With PET-OMat-S (machine-learned potential), we obtain for In5B2P4As3 (R3m) a volume of 23 Å³ per atom.